DFT results

We ran r2SCAN on Ba2Sb2Te5 (space group P21/c) and found that its average volume per atom is 38.5 Å^3/atom. In the lab, TiO2 (rutile, P42/mnm) shows a thermal conductivity of 6.69 W/(m K). We ran Slack's formula on r2SCAN's elastic constants on TiO2 (space group C2) and found that its κ_L (Slack, 300 K) is 6.0 W/m·K.